Calculated properties

According to HISS, a (V_O + 2H) defect near the interface of orthorhombic Hf0.5Zr0.5O2(100) on an amorphous Al2O3 layer (0.7 Å into the amorphous Al2O3 from interface 1) (remark: one site in one model; the same calculation in HSE06 missed its lab check) has an ε(+2/0) above the valence band of orthorhombic-phase Hf0.5Zr0.5O2 of 4.49 eV. According to HISS, near-interface O interstitial in the o-Hf0.5Zr0.5O2(100)/a-SiO2 stack (0.8 Å into the amorphous SiO2 from interface 2, bonded to 1 O + 1 Si at charge +2, bonded to 1 Hf + 2 Si at charge -2) (remark: one site in one model; a metastable level in HSE06; the same calculation in HSE06 missed its lab check) has an ε(0/-1) above the valence band of orthorhombic-phase Hf0.5Zr0.5O2 of 4.04 eV.